Computed values

[r2SCAN+rVV10] GeO2(110) (rutile, initially clean) + 5.6 HCl(ads) per nm², lateral cell area of 1.07 nm² (remark: from a provisional projection; sensitive to the slab's thickness): mean Cl-Ge ICOHP for added Cl bonded to 1 Ge = -5.50 eV, ICOBI_avg (Cl–Ge) for added Cl with 1 Cl–Ge bonds = 0.69